DFT results

GeSiO4 in P21 | HSE06@PBE | computed band gap 5.91 eV
ZnCuTe2 in P4/mmm | HSE | computed band gap 0.00 eV
Ti2S3Se, sheet | HSE | computed band gap 0.47 eV
AlGaSb2 in R3m, 0.5 GPa | GGA-PBE | computed band gap 0.20 eV